DFT results

fluorinated m-HfO2(-111) (18.3 F/nm²), recoil ejection of HfF from the surface, HfF with its bridging ligands kicked collectively along the outward normal, 4 Hf–O + 3 Hf–F + 1 F–Hf bonds to the surface, Hf depth 2.72 Å below the top atom, cell area 1.31 nm², 0 K | r2SCAN+rVV10 on r2SCAN geometries (remark: not checked against measurements) | frozen-geometry removal energy E_rem of neutral HfF: 20.20 eV
initially bare Si(111), with adatoms and rest atoms (2×2), then modified (added H: 15.6 per nm²), recoil ejection of SiH3 from the surface, surface-normal impulse toward the vacuum on all of SiH3, linked to the slab by 1 Si–Si bond, its Si located 0.73 Å below the uppermost atom, 1.54 nm² cell at 0 K | HSE06 on r2SCAN geometries (remark: the same calculation in r2SCAN missed its lab check on differences between elements' cohesive energies) | frozen-geometry removal energy E_rem of neutral SiH3: 3.02 eV